First-principles data

amorphous InGaZnO4 (cooled at 270 K/ps), O atom (bonded to 1 In and 3 Zn; 3.32 Å from the defect) at an O vacancy (charge 0; the missing O was bonded to 1 In, 1 Ga and 2 Zn; nearest metals Ga at 1.5 Å, In at 1.9 Å, Zn at 2.2 Å, Zn at 2.5 Å and In at 3.5 Å)
functional: r2SCAN
remark: not checked against measurements; a learned potential made the glass; with the core hole its sign may differ
initial-state O 1s core-level binding energy shift relative to the O average in the defect-free film: -0.17 eV
O 1s binding energy shift in the initial-state approximation, relative to the same atom without the defect: 0.03 eV